{"compound": "Re interstitial in a-Ta2N", "system": "atom relaxed after insertion at the largest voids, unweighted mean over sites", "method": "DFT (r2SCAN)", "remark": "a learned potential made the glass", "Bader charge of Re at rest [e]": -0.66, "atoms-in-molecules (AIM) volume of Re at its stable site [Å³]": 19.1, "on-site magnetic moment of rhenium in its relaxed configuration [μ_B]": 0.0, "nearest-neighbour distance from Re at its equilibrium position [angstrom]": 2.20}
{"compound": "C at the Rh(111)/TaN(0001) coincidence interface with Ta-terminated WC-type TaN", "system": "Γ = 1/1.00 atoms/nm², 16:13 interface supercell, twisted by 13.9°, TaN lattice strained 1.5% and 1.5%", "method": "RPBE", "remark": "not checked against measurements; an idealized interface, with no sites tried inside the TaN", "min E_seg vs. interstitial solute in bulk Rh (E_seg < 0: segregation favored) [eV]": -0.67}